Computed values

According to ωB97X-D3(BJ), gaseous P2⁻ (doublet, anion of: diphosphorus) has a d(P–P) of 1.949 Å.